DFT results

- CsRh2As2 (I4/mmm): r²SCAN modulus of elasticity in shear 34.7 GPa, Young's modulus of elasticity 85.2 GPa, Poisson ratio 0.23, calculated density 6.76 g/cm^3, B 48.6 GPa, universal anisotropic index 1.0